Computed values

substitutional N on an O site near the amorphous Al2O3/amorphous InGa3Zn2O8 interface, 1.8 Å into the amorphous Al2O3 from interface 1, at a site bonded to 2 Al + 1 Ga, Fermi level at the VBM of amorphous InGa3Zn2O8, against N2 molecules and O2 molecules; HISS (remark: one site in one model; includes a wider rearrangement of the stack; not checked against measurements); formation energy (charge +2) 0.01 eV
C2H4 adsorbed on bare hexagonal La2O3(0001), coverage 0.83 per nm², intact; r2SCAN+rVV10; deformation energy of the surface 0.02 eV; deformation energy of the adsorbate 0.00 eV; interaction energy of the deformed adsorbate and surface -0.41 eV; nonlocal dispersion term of the adsorption energy -0.17 eV; zero-point energy change on adsorption 0.04 eV; highest harmonic wavenumber of the adsorbate 3225 cm-1
reaction Al(iPr-amd)(C2H5)2* → Al(iPr-amd)(C2H5)* + C2H5* on Al-terminated NiAl(100), iPr-amd: N,N'-diisopropylacetamidinate; harmonic transition-state theory on optB88-vdW//rev-vdW-DF2 (remark: the same calculation in rev-vdW-DF2 missed its lab check on barriers); log10 of the backward rate constant in s⁻¹ (300 °C, per site at unit coverages) -0.5; log10 of the reaction probability per collision from the gas (300 °C) 0.0
the reaction Cu(P(CH3)3)Cp(g) + 1/6 (CH3)3CNH2(g) → Cu(s) + CpH(g) + P(CH3)3(g) + 1/6 CH3CCH(g) + 1/6 HCN(g); ωB97M(2) with measured sublimation enthalpies (remark: the same calculation in ωB97M-V missed its lab check); reaction enthalpy at 298 K 1.07 eV
hydroxylated rutile SnO2(110), with 4.7 terminal OH and 4.7 bridging OH per nm², after replacing 4.7 OH per nm² by Br, reaction OH(surface) + HBr(g) → Br(surface) + H2O(g), 1.29 nm² cell; RPBE//r2SCAN+rVV10 (remark: not checked against measurements; sensitive to the slab's thickness); mean reaction energy (from zero up to this coverage) -0.15 eV; mean reaction energy (from 2.3 per nm² up to this coverage) 0.02 eV
hydroxylated m-ZrO2(-111) surface with 4.5 nm⁻² of bridging OH, reaction O-H* + Zr(OMe)4 → O-Zr(OMe)3* + MeOH (first ligand exchange), in-plane supercell area of 1.33 nm²; r2SCAN+rVV10 (remark: not checked against measurements; includes a rearrangement of the surface); adsorption energy before reaction (negative if bound) -4.09 eV
vertical stack of monolayer SnSe2 (top) and polar monolayer CuBiP2Se6 (bottom), √3×√3/1×1 supercell, twist angle 30°, polar layer strained to match, its polarization pointing toward SnSe2, which is on its Cu side; HSE06 on r2SCAN+rVV10 geometries (remark: not checked against measurements); calculated band gap 1.11 eV
dissociation of C2H5* into C2H4* and H* on the Si-terminated HfSi(210) surface (lattice parameters b < c < a); r2SCAN+rVV10//rev-vdW-DF2 (remark: not checked against measurements); reaction energy (each species adsorbed separately) 0.21 eV
cubic diamond (carbon), sulfur-carbon pair (S_C–C_i), charge +1, spin 1/2, about C1 symmetry, nucleus: C with 3 C at 1.33 to 1.44 Å, part of the defect and with the most spin; HSE06 hybrid DFT; isotropic ¹³C hyperfine coupling a 89.6 MHz; axial ¹³C hyperfine coupling b (A∥ = a + 2b) 78.9 MHz; net spin on the atom (in its Voronoi cell) 0.657 electrons; net s spin on the atom (in its PAW sphere) 0.027 electrons; net p spin on the atom (in its PAW sphere) 0.426 electrons
initially bare rutile-phase GeO2(110) with O replaced by Cl (2 Cl per O) at an areal density of 0.9 O nm⁻², surface area of 1.07 nm² per cell; r2SCAN+rVV10 (remark: sensitive to the slab's thickness); mean Bader charge (added Cl bonded to 1 Ge) -0.54 e; mean Cl-Ge bond length (added Cl bonded to 1 Ge) 2.162 Å
monoclinic (P21/c) ZrO2 with La on 12.5% of the cation sites and Mo on 6.25% of the cation sites, stress-free, one quasi-random Zr26La4Mo2O64 cell; HSE06 hybrid DFT (remark: not checked against measurements; the monoclinic phase is strongly distorted); mean optical permittivity 4.54
reaction HF + [SiF3(SiH2BH3)]⁻ = SiF4 + [SiH3(BH3)]⁻ (aqueous, as written), non-ionized species at 1 mol·L⁻¹ in pure water, solvent not modeled explicitly; DLPNO-CCSD(T)/CBS//B3LYP-D4 plus ωB97M-V/SMD solvation (remark: checked against only a few measurements; the continuum hydrates HF too weakly; continuum solvation is poor at so high a charge); Gibbs energy of reaction at 25 °C -110.7 kJ/mol
amorphous In-Ga oxide (In:Ga = 1:5), O atom (bonded to 1 In and 2 Ga; 3.77 Å from the defect) at interstitial H (charge -1; as a hydroxyl; nearest metals Ga at 2.6 Å, Ga at 2.7 Å, Ga at 2.8 Å, Ga at 2.9 Å and Ga at 3.0 Å); r2SCAN meta-GGA (remark: such values missed their lab check; a learned potential made the glass; metals trap two of the electrons, and in HSE06 such forms are almost never as stable as charge +1; includes a lasting rearrangement of the glass); quadrupole coupling C_Q of ¹⁷O -4.86 MHz; field-gradient asymmetry η 0.77
H-covered AlN(0001)-(2×2) surface with N adatoms, reaction H(g) + H* → H2(g) (abstraction by a radical) at a surface N adatom, A = 1.00 nm² per surface cell; ωB97M-V//r2SCAN+rVV10 (remark: r2SCAN+rVV10 missed its lab check on barriers); transition-state energy (relative to the separated reactants) 0.75 eV; reverse barrier (from the adsorbed products) 0.17 eV
gas-phase reaction TaHI4 + H2 → TaH2I3 + HI; PW6B95-D3(BJ)//ωB97X-D3(BJ) (remark: the same calculation in ωB97M-V missed its lab check on activation energies; the saddle lies below the separated products); activation enthalpy at 298 K (from separated reactants, singlet path) 125.8 kJ/mol
PtSi (platinum monosilicide) (#62), isostructural with MnP, axes chosen so that b < a < c, pulled parallel to [100], only the axial stress nonzero; r2SCAN meta-GGA (remark: in r2SCAN the structure is unstable, or nearly so, even before it's strained); strain energy (at 1% tensile strain) 0.9 meV/atom; strain energy (at 2.5% tensile strain) 5.4 meV/atom; strain energy (at 5% tensile strain) 18.9 meV/atom; strain energy (at 7.5% tensile strain) 36.6 meV/atom; strain energy (at 10% tensile strain) 57.4 meV/atom; strain energy (at 11.5% tensile strain) 70.0 meV/atom
zircon-type hafnium(IV) silicate, lanthanum-yttrium pair (La_Hf–Y_Hf), most favourable atomic arrangement for each defect charge; HSE06 hybrid DFT (remark: the supercell may bias an open shell's anisotropy; not checked against measurements); lowest principal value of the elastic dipole (positive if it expands the crystal) (charge -1, Fermi level at the valence band top) 35.4 eV; middle principal value of the elastic dipole (positive if it expands the crystal) (charge -1, Fermi level at the valence band top) 38.3 eV; highest principal value of the elastic dipole (positive if it expands the crystal) (charge -1, Fermi level at the valence band top) 43.9 eV
organosilica glass (SiCOH) with equimolar CH3 and Si (model composition Si22C22O33H66), reaction Si-CH3 + CH3OH → Si-OCH3 + CH4 of one molecule with one Si-CH3 bond, one bond chosen as representative, 1.84 Å long, coordination 3 O + 1 C at the attacked Si and 3 H + 1 Si at the leaving C, angles to the bond at that C 110°, 111°, 112°; r2SCAN+rVV10 (remark: this method missed its lab check on reaction energies; the glass is a bond-switching model); reaction energy (from the free gas and the empty glass, with the by-product removed to the gas, negative if favourable) -1.21 eV
fluorinated monoclinic HfO2(-111), with 18.3 F per nm², reaction Hf(tfac)4* → Hf vacancy + Hf(tfac)4(g) (tfac = trifluoroacetylacetonate) at a top Hf atom (originally bonded to 6 F; already out on the surface, 6.3 Å from its lattice site), in a rebuilt form of the surface, 1.31 nm² cell; rev-vdW-DF2//r2SCAN+rVV10 (remark: not checked against measurements; crowded by its periodic images; includes a rearrangement of the surface; the surface has many rebuilt forms, and lower ones may exist; the surface is metastable, as it has a lower form); desorption energy of the etch product 2.57 eV
N_O near the Al2SiO5/GaN(0001) interface, amorphous Al2SiO5 side of interface 1, 0.8 Å in, GaN Ga face (0001), bonded to 2 Al + 1 Ga; HSE06 hybrid DFT (remark: one site in one model; this method missed its lab check; includes rebonding); vertical level above valence band of GaN (charge 0 to -1) 3.25 eV; relaxation energy after the vertical transition (charge 0 to -1) 1.10 eV; vertical level above valence band of GaN (charge -1 to 0) 1.10 eV; relaxation energy after the vertical transition (charge -1 to 0) 1.05 eV; mass-weighted displacement ΔQ between the charge states (0/-1) 5.7 amu^½ Å
OH⁻/N(CH3)4⁺-driven aqueous cleavage of the Si-N bond in the SiO_xN_y model cluster Si(OSiH3)3-NHSiH3, microsolvated by 3 additional H2O, c(preassociated etchant) = 1 mol/L, associative path; ωB97M-V/SMD//B3LYP-D4 (remark: this method missed its lab check; the change with temperature is unreliable; ωB97M-V's Si-N barriers are far below those from measured etch rates); Gibbs energy barrier at 80 °C (largest rise from the reactants or any minimum reached first) 53.0 kJ/mol; log10 of the Eyring rate per bond in s⁻¹ (80 °C, 1 mol/L of preassociated etchant) 5.0
isolated Mo adatom on Al(111) with 25% Pb in the top layer; RPBE (remark: not checked against measurements; the adatom is metastable, as it's lower once it enters or rearranges the surface; functionals disagree on its spin; the added element's arrangement is assumed); hopping diffusion barrier in the easiest direction 0.749 eV
TiN (titanium(III) nitride) (#225), cleavage along a (100) plane doped with F at N sites, 1 F per 4 primitive 2D cells (2.79 nm⁻²), neutral cell, 2.12 Å interlayer gap at the cut, mixed Ti/N termination on both sides, F at the relaxed free surface after fracture; r2SCAN meta-GGA; work function (of the face with F) 2.96 eV
V2N (P-31m), interstitial C, another low site, C takes a site of N and pushes that atom out, C next to 6 V, host N displaced off the lattice sites, 0.01 Å from the nearest ideal N site; r2SCAN meta-GGA; Bader charge of C -1.89 e; Bader volume of C 10.6 Å³